DFT results

When beryllium mercury sulfide (BeHgS2) [P-4m2] (uniaxial strain ε = -2.25% along [001]) is calculated with r2SCAN, the E_strain is 2.104 meV/atom and the σ_uniaxial (tensile > 0) is -1.471 GPa. When lithium hafnium rhodium germanide (LiHfRhGe) [F-43m] is calculated with PET-MAD-S 1.6 (machine-learned potential), the shear modulus (VRH average) is 41.39 GPa, the polycrystalline Young's modulus (Hill) is 112.9 GPa, the stiffness matrix element C11 is 159.0 GPa, the stiffness matrix element C12 is 128.3 GPa, the stiffness matrix element C44 is 78.37 GPa and the Poisson's ratio from the Hill-averaged bulk and shear moduli is 0.364. We ran TM on AlHf4N2Te [P-6m2] and found that its formation enthalpy is -1.1 eV per atom. When MgBiO3 [R-3] is calculated with HSE06, the calculated lowest direct band-gap energy E_dir is 2.143 eV.